Calculated properties

formula; space group; system; functional; remark; result
rock-salt zirconium nitride; Fm-3m; (001)-oriented surface, film thickness 11.4 Å; LDA; -; mean density of states in a window of roughly ±0.2 eV centred on E_F 0.336 states/eV per atom
In3Sn; Cm; -; PBE; -; mean density of states in a window of roughly ±0.2 eV centred on E_F 0.326 states/eV per atom
L12 TiPd3; -; (111)-oriented surface, film thickness 4.5 Å; WC; -; mean density of states in a window of roughly ±0.2 eV centred on E_F 0.915 states/eV per atom
Ti3NbN4; R-3m; (11-20)-oriented surface, film thickness 4.5 Å; LDA; -; mean density of states in a window of roughly ±0.2 eV centred on E_F 0.644 states/eV per atom
PtNiSi2; Pmc21; (010)-oriented surface, film thickness 5.9 Å; PBE; -; mean density of states in a window of roughly ±0.2 eV centred on E_F 0.614 states/eV per atom
Ti2PtNiSi2; P21/m; (010)-oriented surface, film thickness 7.4 Å; PBEsol; -; mean density of states in a window of roughly ±0.2 eV centred on E_F 0.849 states/eV per atom
InGa2Sb2Bi; P3m1; (11-20)-oriented surface, film thickness 6.7 Å; PBE; doubtful; mean density of states in a window of roughly ±0.2 eV centred on E_F 0.077 states/eV per atom
GeGa2Te4; R3m; nanosheet, layer count 1; r²SCAN; -; mean density of states in a window of roughly ±0.2 eV centred on E_F 0.209 states/eV per atom
MoCrC2; P-3m1; (10-10)-oriented surface, film thickness 9.7 Å; PBEsol; doubtful; mean density of states in a window of roughly ±0.2 eV centred on E_F 0.536 states/eV per atom
CaLaCu4Ge4; C2/m; -; optB88-vdW; -; mean density of states in a window of roughly ±0.2 eV centred on E_F 0.324 states/eV per atom
molybdenum digermanide (MoGe2); Pnma; (001)-oriented surface, film thickness 8.5 Å; rev-vdW-DF2; -; mean density of states in a window of roughly ±0.2 eV centred on E_F 0.496 states/eV per atom
W5Mo; Cmmm; (010) surface, 6.7 Å film; PBEsol; -; mean density of states in a window of roughly ±0.2 eV centred on E_F 0.935 states/eV per atom
ReSSe; R3m; sheet, 2 layers; LDA; -; mean density of states in a window of roughly ±0.2 eV centred on E_F 0.677 states/eV per atom
CuNiTe2; -; slab model of the (10-10) surface, ~7 Å thick, outermost Te replaced by Se; PBEsol; -; mean density of states in a window of roughly ±0.2 eV centred on E_F 0.797 states/eV per atom
ZrTiNbN3; Imm2; (010) surface, 8.8 Å film; r²SCAN; -; mean density of states in a window of roughly ±0.2 eV centred on E_F 0.372 states/eV per atom
AgCuIn4; Cmme; (110)-oriented surface, film thickness 9.4 Å; PBEsol; -; mean density of states in a window of roughly ±0.2 eV centred on E_F 0.420 states/eV per atom
SnCuO2; P4mm; -; LDA; -; "mean density of states in a window of roughly ±0.2 eV centred on E_F 0.375 states/eV per atom; mean Fermi velocity ⟨v_F⟩ 3.779 10⁵ m/s"
marcasite sodium superoxide; -; (010)-oriented surface, film thickness 11.1 Å; r²SCAN; -; mean density of states in a window of roughly ±0.2 eV centred on E_F 0.997 states/eV per atom
VSi2; -; (001) film, about 10 Å thick, with Ta for the outermost V; RPBE; -; mean density of states in a window of roughly ±0.2 eV centred on E_F 0.634 states/eV per atom
black arsenic; -; -; PBE+D3; -; mean density of states in a window of roughly ±0.2 eV centred on E_F 0.043 states/eV per atom
fcc lanthanum; -; (001)-oriented surface, film thickness 7.7 Å; r²SCAN+D3(BJ); -; mean density of states in a window of roughly ±0.2 eV centred on E_F 1.324 states/eV per atom
ZrAlN2; P-3m1; (10-10)-oriented surface, film thickness 10.4 Å; PBE; doubtful; mean density of states in a window of roughly ±0.2 eV centred on E_F 0.165 states/eV per atom
Pt3Al; I4/mcm; (101)-oriented surface, film thickness 6.7 Å; PBE; -; mean density of states in a window of roughly ±0.2 eV centred on E_F 0.758 states/eV per atom
TiCoSi; Pnma; (010)-oriented surface, film thickness 7.3 Å; LDA; -; mean density of states in a window of roughly ±0.2 eV centred on E_F 0.952 states/eV per atom